Computed values

Within r²SCAN+rVV10, wurtzite Al0.75Sc0.25N with Ga on 16.7% of the cation sites ((0001) film at -3% biaxial strain, one quasi-random Al28Sc12Ga8N48 cell, single domain) (remark: not checked against measurements) is found to have a piezoelectric modulus e33 of 1.20 C m⁻², a piezoelectric modulus e31 of -0.77 C m⁻², a piezoelectric modulus e15 of -0.51 C m⁻² and a thin-film piezoelectric stress constant e31,f (clamped) of -1.25 C m⁻². A Cd atom occupying a Ga lattice site (Cd_Ga) in wurtzite gallium(III) nitride (charge -1) was studied in hybrid DFT (HSE06), where its minimum principal value of the onsite force-constant tensor Φii of the cadmium atom equals 13.2 eV/Å², its intermediate principal on-site spring constant k_mid of cadmium equals 13.3 eV/Å² and its largest eigenvalue of the on-site force-constant matrix of Cd equals 13.3 eV/Å². Within PBE0-D3(BJ)//ωB97X-D3(BJ), the gas-phase reaction MoOF4 + Si(OH)(CH3)(OSiH3)2 → MoO(OSi(CH3)(OSiH3)2)F3 + HF (second reactant: a molecular model of a silanol beside a methyl; surface modeled: a low-k organosilicate) (remark: not checked against measurements; the new group bends back onto the metal, which a surface may not allow) is found to have a ΔH_rxn at 298 K of -20.0 kJ/mol. The reaction C4H10N* + H2O → BuNH2 + OH* at a full inhibitor layer of butylamine (bound by BuNH2 → C4H10N* + ½ H2; 6.1 per nm²) on Cu(111) (clean surface) (1.48 nm² cell) was studied in r²SCAN+rVV10 (remark: this method missed its lab check on layers' densities and losses; an unconfirmed saddle), where its ΔE‡ relative to the separated reactants equals 0.23 eV and its largest local barrier along the path, from an on-path minimum equals 0.02 eV. Within transition-state theory on ωB97M-V//r²SCAN+rVV10, the reaction N-H* + MoO2Cl2 → N-MoO2Cl* + HCl at a full inhibitor layer of butyltrihydroxysilane (bound by Si(nBu)(OH)3 + NH2* → SiC4H11O3* + NH3; 3.4 per nm²), less one molecule per cell, on amorphous Si3N4 with surface densities of 4.3 NH2 and 4.3 NH per nm² (1.16 nm² cell, gas at 10 Pa) (remark: not checked against measurements; an unconfirmed saddle; its edge-sharing tetrahedra may be unusually reactive; one patch of a glass that a learned potential made; the reference layer relaxed to a lower form; the separated products may be too high; the slab has a lower form; with estimated vibrations) is found to have a common logarithm of the net per-site reaction rate in s⁻¹ at 250 °C, competition from other reactions ignored of 2.6, a common logarithm of the net per-site reaction rate in s⁻¹ at 400 °C, competition from other reactions ignored of 2.4 and a common logarithm of the net per-site reaction rate in s⁻¹ at 550 °C, competition from other reactions ignored of 2.3. Within hybrid DFT (HSE06), polar orthorhombic (Pca21) HfO2 with Ce on 12.5% of the cation sites, with the dopants filling adjacent cation planes in turn, normal to the polar phase's b axis (stress-free, Hf28Ce4O64 cell) (remark: not checked against measurements) is found to have a K_VRH of 212 GPa and a GH of 107 GPa. Within hybrid DFT (HSE06), C on O's site next to a vacancy of O in monoclinic ZrO2 [P21/c] (charge +1, spin 1/2, on the O site with 4 Zr at a mean 2.21 Å and the O site with 3 Zr at a mean 2.09 Å, about C1 symmetry, nucleus: O with 4 Zr at 2.16 to 2.27 Å, 2.62 Å from the atom with the most spin) (remark: this charge is never the stable one) is found to have a smallest-magnitude principal value of the ¹⁷O hyperfine tensor of -13.4 MHz, a principal component of A(¹⁷O) with the second-largest magnitude of -13.6 MHz, a largest-magnitude principal value of the ¹⁷O hyperfine tensor of -39.9 MHz and a core-polarization contribution to the ¹⁷O isotropic hyperfine coupling constant of 6.88 MHz. Within HSE06 ΔSCF on r²SCAN+rVV10 geometries, a Cl atom (in CH3AlCl; bonded to Al, and to Al of the surface) of reacted AlMe2Cl (split into CH3AlCl (on Al and N) and CH3 (on Al)) on bare AlN(10-10) (coverage 1.08 per nm²) (remark: its lab check passed, but had no case like this; other products may be lower) is found to have a Cl 2p3/2 BE (vs. E_vac of the adsorbate-free surface, one-point calibration to experiment) of 204.67 eV. Within PBE0-D3(BJ)//ωB97X-D3(BJ), the gas-phase dissociative electron attachment e⁻ + Ta(CH2Ph)Cl4 → TaCl4⁻ + CH2Ph (remark: not checked against measurements; a ground state's spin is unsure) is found to have a minimum energy thermochemically required for the reaction at 0 K of 0.20 eV. orthorhombic Pca2_1 HfO2:La (6.25% of cation sites) with compensating vacancies on 1.56% and additional uncompensated vacancies on 1.56% of the O sites (stress-free, one quasi-random Hf30La2O62 cell) was studied in r²SCAN+rVV10, where its V/N_cation equals 33.64 Å^3 and its average anion off-centring along the polar direction, relative to the fluorite sites equals 0.277 angstrom. Within rev-vdW-DF2, the reaction SiH3I* → SiH2I* + H* on Si-terminated tetragonal WSi2(112) (remark: this method missed its lab check; DFT didn't follow the whole path) is found to have an ETS − EIS, with the adsorbed reactant as initial state of 0.27 eV and a transition-state energy referenced to the vapour-phase reactant of -0.22 eV. Within PW6B95-D3(BJ)//ωB97X-D3(BJ), the gas-phase abstraction Rh(acac)3 + OH → Rh(CH3C(O)CHC(CH2)O)(acac)2 + H2O (acac: acetylacetonate) (remark: the same calculation in ωB97M-V missed its lab check on transition metals' reaction enthalpies) is found to have a ΔH_rxn at 298 K of -97.3 kJ/mol. Within DFT (r2SCAN), a free-standing wire, 1.32 nm across and running along [110], of elemental silver (Ag) [Fm-3m, No. 225] (23 atoms per repeat, 300 K, current along the wire) (remark: not checked against measurements) is found to have a ballistic Landauer conductance of 15.5 G₀, a Sharvin conductance per unit area of 0.876 ×10¹⁵ S/m², a ballistic conductance per unit area normalised by its bulk value of 0.966 and a fraction of bulk conductivity at the same constant scattering time of 0.851. H3PO4-facilitated water attack on cluster-modeled SiO2 (Si(OSiH3)2(OCH3)-OSiH3) with Si-O bond rupture in an aqueous medium (3 further explicit waters, etchant at 1 mol/L, associative path) was studied in r²SCAN-D4/SMD//B3LYP-D4 (remark: this method missed its lab check), where its effective activation Gibbs energy at 25 °C (maximum rise above the lowest preceding minimum, reactants included) equals 97.4 kJ/mol and its log10 of the Eyring rate constant per bond (s⁻¹) at 25 °C and 1 M etchant equals -4.3. gaseous WOCl (name: chlorooxotungsten) was studied in PBE0-D3(BJ)//ωB97X-D3(BJ) (remark: not checked against measurements; a ground state's spin is unsure), where its adiabatic electron affinity EA_ad equals 1.65 eV and its anion VDE equals 1.78 eV. F on C's site in 4H-SiC [P63mc] (4H polytype, charge +2, spin 1/2, on the quasi-cubic site of C, about Cs symmetry, nucleus: Si with 3 C at 1.82 to 1.85 Å and 1 F at 1.87 Å, 3.52 Å from the atom with the most spin) was studied in r²SCAN on HSE06 geometries (remark: this charge is never the stable one), where its local spin population from Voronoi analysis equals 0.035 electrons. Within ωB97M-V/SMD//B3LYP-D4, the intermediate formed during Si–O scission of Si(OH)2F-OSi(OH)3 (SiO2 model cluster) by OH⁻ in water (6 further explicit waters, etchant at 1 mol/L, associative path; at this point: adduct) is found to have a Wiberg bond index of the Si–O bond to the leaving group of 0.57, an IAO charge on the central Si atom of 1.90 e and an intrinsic atomic orbital (IAO) charge of the departing oxygen of -1.04 e. A C atom (bonded to 3 H and C) of intact adsorbed acetic acid on amorphous SiO2 after drying, with 1.4 free OH/nm² and exposed, strained Si centers (coverage 0.69 per nm²) was studied in HSE06 ΔSCF on r²SCAN+rVV10 geometries (remark: its lab check passed, but had no case like this; one small patch, and a learned potential made the glass; the surface is metastable, as it has a lower form; at best metastable, as a reacted form is lower), where its C 1s BE (vs. E_vac of the adsorbate-free surface, one-point calibration to experiment) equals 292.47 eV. Within one-shot HSE06 on r²SCAN+rVV10 orbitals and geometries, a (11-20) slab in vacuum with 10 cation layers cleaved from bulk wurtzite ZnO (space group P6_3mc) (with 3 HF taken up on each face per 29 Å² cell) (remark: not checked against measurements) is found to have a surface energy per unit area (mean of both faces, relative to the crystal and free HF at 0 K) of -1.08 J/m2, a formation energy from bulk wurtzite (P63mc) and free HF molecules at 0 K of -195.8 meV per cation and a ΔE_ads per HF vs. the bare slab (exothermic if negative) of -1.282 eV. Within harmonic transition-state theory on r²SCAN+rVV10//rev-vdW-DF2, the formation of IrO* and hfac* from IrO(hfac)* on the Ir(111) substrate (hfac: hexafluoroacetylacetonate) (remark: the same calculation in rev-vdW-DF2 missed its lab check on barriers) is found to have a log10 of the forward rate coefficient in s⁻¹ at 200 °C of 7.0, a log10 of the forward rate coefficient in s⁻¹ at 300 °C of 8.3, a log10 of the forward rate coefficient in s⁻¹ at 400 °C of 9.2 and a log10 kb (s⁻¹ per site, unit coverages) at 300 °C of 2.4. A P atom occupying an O lattice site (P_O) in cuprite (copper(I) oxide) (with the pure elements as reservoirs) was studied in rev-vdW-DF2 with HSE06 band edges (remark: not converged with the cell's size; not checked against measurements), where its defect formation energy with EF halfway between the VBM and CBM equals 2.68 eV and its most stable charge state with the Fermi level at midgap equals 0.00 e. the aqueous conversion of [HfF4(H2O)2] (octahedral, singlet) to [HfF4(H2O)4] (dodecahedral, singlet) (balanced by liquid water) was studied in r²SCAN-D4/SMD//B3LYP-D4 with no outer waters (remark: not checked against measurements), where its standard-state Gibbs free energy change (25 °C) equals 24.0 kJ/mol. Within harmonic transition-state theory on r²SCAN+rVV10//rev-vdW-DF2, SiBrCl(a) → SiBr(a) + Cl(a) on the Si-terminated (112) face of the tetragonal polymorph of MoSi2 (remark: the same calculation in rev-vdW-DF2 missed its lab check on barriers; the surface itself rearranges) is found to have a log10 kb (s⁻¹ per site, unit coverages) at 300 °C of 6.1. Within r²SCAN on HSE06 geometries, the Al-S pair (Al_Si–S_Si) in silicon-I (charge 0, spin 1/2, about Cs symmetry, nucleus: Al with 3 Si at 2.41 to 2.42 Å and 1 S at 2.43 Å, part of the defect, 4.07 Å from the atom with the most spin) (remark: the isotropic part lacks core polarization) is found to have an isotropic component of the aluminum-27 hyperfine interaction of 2.50 MHz and a ²⁷Al anisotropic hyperfine constant b (A∥ = a + 2b) of 1.02 MHz.